Sr2V3O8(OH) in P21/m was studied in r2SCAN+U shifted to the HSE06 gap, where its real part of the refractive index for E ∥ b at 589 nm equals 1.97, its refractive index (589 nm, nearly ⊥ bc plane) equals 1.99 and its 589 nm refractive index for polarization 6° off the c-axis equals 2.08.
Within r2SCAN+rVV10 shifted to the HSE06 gap, K3La2ErSe6 in C2/m, #12 is found to have a refractive index n for 589 nm light polarised normal to (001) of 2.28, a real part of the refractive index for E ∥ b at 589 nm of 2.45 and a n (E ∥ a, λ = 589 nm) of 2.45.
La2YCuTe5 in Cmc21 was studied in r2SCAN+rVV10 shifted to the HSE06 gap, where its n (E ∥ a, λ = 589 nm) equals 3.56, its real part of the refractive index for E ∥ b at 589 nm equals 3.90 and its c-axis refractive index at 589 nm equals 3.71.
RbTlWS4 in P21/m, #11 was studied in r2SCAN+rVV10 shifted to the HSE06 gap, where its refractive index n at 3° from [100] (λ = 589 nm) equals 2.49, its refractive index at 589 nm for light polarized nearly perpendicular to the ab plane equals 2.55 and its real part of the refractive index for E ∥ b at 589 nm equals 2.56.
Within r2SCAN shifted to the HSE06 gap, Na2TmWO4(PO4) in Ibca is found to have a n (E ∥ a, λ = 589 nm) of 1.71, a real part of the refractive index for E ∥ b at 589 nm of 1.75 and a c-axis refractive index at 589 nm of 1.72.
Within r2SCAN+rVV10 shifted to the HSE06 gap, ordered Ga0.5Al0.5Te in P-6m2, #187 is found to have a n(E ⊥ c) at 589 nm of 3.23 and a c-axis refractive index at 589 nm of 3.10.
Nd3CoAlS7 in P63 was studied in r2SCAN shifted to the HSE06 gap, where its n(E ⊥ c) at 589 nm equals 2.59 and its c-axis refractive index at 589 nm equals 2.89.
Within r2SCAN shifted to the HSE06 gap + SOC, PbMg3Cl8 in R-3m, #166 is found to have a n(E ⊥ c) at 589 nm of 1.89 and a c-axis refractive index at 589 nm of 1.81.